Crystal  Space group  Method  Volume [Å³ per atom]
tetragonal NbV2Au3  P4/mmm  SCAN  15.5